[LDA (VWN)] tungsten mononitride (WN) (No. 186): density of states within about 0.2 eV of the Fermi level = 0.698 states/eV per atom, mean Fermi velocity = 3.584 10⁵ m/s